DFT results

Q: What does r2SCAN give for tetragonal LaCeBi (No. 139)?
A: The largest atomic moment is 1.33 μB, the magnetisation is 0.14 T, the size of the spin polarisation at Fermi level is 10 % and the lead of parallel spins over the best other order is 5 meV per magnetic atom.

Q: What does r2SCAN give for hexagonal Au$_2$BeInAl (No. 186)?
A: The magnetic moment is 0.0 μB per atom.

Task: estimate the r2SCAN+U result for monoclinic Fe$_6$O(PO$_4$)$_4$(OH)$_2$·H$_2$O (No. 5).
Answer: largest altermagnetic splitting 0.50 eV, mean altermagnetic splitting 0.167 eV and lead of the best altermagnetic order over the best other 2.3 meV per magnetic atom

Task: estimate the r2SCAN+U result for Ba2MnCl6 (Fm-3m).
Answer: largest atomic moment 4.41 μB, magnetisation 0.00 T and lead of parallel spins over the best other order -2 meV per magnetic atom